tetragonal NaErF4(112) surface [I4_1/amd, tetragonal]
functional: r²SCAN
surface energy: 0.47 J/m²

monoclinic Hg2SnS2Br2(100) surface [P2_1/c, monoclinic]
functional: r2SCAN+rVV10
surface energy: 0.29 J/m²

orthorhombic Mg2GaAsN4(110) surface [Pmn2_1, orthorhombic]
functional: r²SCAN
surface energy: 1.46 J/m²

monoclinic Ba2NpNbO6(11-1) surface [C2/m, monoclinic]
functional: r²SCAN
surface energy: 0.92 J/m²

monoclinic CdAu2GeTeSe3(110) surface [Cm, monoclinic]
functional: r2SCAN+rVV10
remark: perhaps lowered by a distortion
surface energy: 0.33 J/m²

Ba5Sc6O14 [Cmc21], (110) surface
functional: r²SCAN
surface energy: 0.95 J/m²

HfTi3 [P6/mmm], (20-21) surface
functional: r2SCAN+rVV10
surface energy: 2.18 J/m²

ZnAs2 [P21/c], (210) surface
functional: r2SCAN+rVV10
surface energy: 0.64 J/m²

cubic AuGe32Si31(111) surface [P-43m, cubic]
functional: r²SCAN
surface energy: 1.36 J/m²

monoclinic Rb2Zn3O4(110) surface [C2/c, monoclinic]
functional: r²SCAN
surface energy: 0.42 J/m²

orthorhombic TaV3C(203) surface [Pnma, orthorhombic]
functional: r²SCAN
surface energy: 2.98 J/m²

Mg6Cu2In [P-62m], (11-21) surface
functional: r²SCAN
remark: perhaps lowered by a distortion
surface energy: 0.66 J/m²